Pb5SSe4 in Immm by SevenNet-l3i5 (machine-learned potential) → heat of formation -0.6 eV atom⁻¹
CdSnF6 in R-3, cadmium-site indium, 1 in 4 by DFT (PBEsol) → energy of substitution 0.2 eV